1. Y10In3Sn3 (P-62m), neutral In vacancy, 32-atom cell: MS1 density of states N(E) averaged over approximately EF ± 0.4 eV 0.776 states/eV per atom
2. Ni1 Ru4 Zr5(110) slab (P4/mmm), 9.1 Å film: HSE computed energy band gap 0.00 eV
3. Mo2 Pt2 Ta3 Ti1 (I4mm): HSEsol computed energy band gap 0.00 eV
4. ordered GaP0.5As0.5 (P4/mmm): r²SCAN c33 161.3 GPa, c44 21.90 GPa, νH 0.347, polycrystalline P-wave velocity 4.759 km s⁻¹, polycrystalline shear wave velocity 2.306 km s⁻¹, Debye temperature (elastic) 295.2 K
5. Li1 Se2 Tb1(11-20) slab (R-3m), 8.1 Å film: GGA-PBEsol magnetic moment per atom 1.50 μ_B/atom
6. Pd1 Te2 Zr6 (P-62m): HISS density of states N(E) averaged over approximately EF ± 0.2 eV 0.376 states/eV per atom
7. C1 Ga1 Nb1 Ti1 (P6_3mc), neutral V_Ga center, 32-atom cell: r²SCAN mean outward relaxation of the nearest neighbours around the defect -0.012 Å, maximum host-atom displacement 0.077 Å
8. TiMo2Ge6 (C222): vdW-DF2 density of states N(E) averaged over approximately EF ± 0.4 eV 0.422 states/eV per atom
9. merenskyite (palladium ditelluride), S_Te center, 1 in 36: r²SCAN (remark: doubtful: the k-mesh, or the interpolation on it, may be too coarse) lattice parameter along the a axis 4.063 Å, cell length c 5.206 Å
10. Pd1 Si2 Zr2 (P4/mbm): PBEsol+DMFT max. long-lived d moment (PM state) 0.000 μB, maximum equal-time d-shell moment 0.799 μB
11. As1 Mn1 Nb1 (P-62m): PET-OMat-S (machine-learned potential) (remark: not the ground state) E_f -0.43 eV atom⁻¹
12. Si3GeC4 (Amm2): N12 directionally averaged hole effective mass (harmonic mean) 0.828 mₑ, ΔE_mix vs. P42/mnm SiC and P42/mnm GeC 12.50 meV per atom